1. Au2InAlS2Se2 [C2], (010) biaxial strain, ε = -3%: DFT-r2SCAN (remark: doubtful: two programs disagree under PBEsol) unit-cell edge length b 12.13 Å, unit-cell parameter c 5.515 Å, shortest bond length from Au to its first coordination sphere 2.294 Å, maximum first-shell Au–neighbour separation r_max 2.406 Å, relative change in the (010) interplanar spacing 3.434 %
2. LaFeMoC2 [I-4m2]: optB88-vdW calculated bandgap energy 0.00 eV
3. Cs3RbAu2Sb2 [Pm]: MACE-MPA-0 (machine-learned potential) (remark: without LO-TO splitting) highest phonon wavenumber at q = 0 (without LO–TO splitting) 175 1/cm
4. Sc2In2AlN5 [R3m], at 4 GPa: r2SCAN+D3(BJ)-ATM ε∞ (isotropic average) 7.548, static refractive index n(0) averaged over directions 2.747, Δn (ne − no) -0.030